{"compound": "cubic Li2NiGe3O8", "space_group": "P4332", "method": "HSE06", "electronic permittivity": 3.33, "refractive index": 1.82, "birefringence": 0.000, "reflectance below the gap": 0.085, "electronic polarisability [Å³ per formula unit]": 14.3}
{"compound": "Sm3CuSiS7", "space_group": "P63", "system": "at 300 K", "method": "r²SCAN", "lattice thermal conductivity within one 100 nm grain (a) [W/(m K)]": 1.4, "lattice thermal conductivity within one 100 nm grain (b) [W/(m K)]": 1.4, "lattice thermal conductivity within one 100 nm grain (c) [W/(m K)]": 2.1}
{"compound": "orthorhombic CaAgP", "space_group": "Pnma", "method": "r²SCAN", "rms displacement along one axis at 298 K (Ca) [Å]": 0.090, "rms displacement along one axis at 298 K (Ag) [Å]": 0.115, "rms displacement along one axis at 298 K (P) [Å]": 0.085}
{"compound": "La3FeAlS7", "space_group": "P63", "system": "at 300 K", "method": "r²SCAN", "frequency below which heat is carried in 100 nm grains (50%) [cm-1]": 41, "frequency below which heat is carried in 100 nm grains (90%) [cm-1]": 140}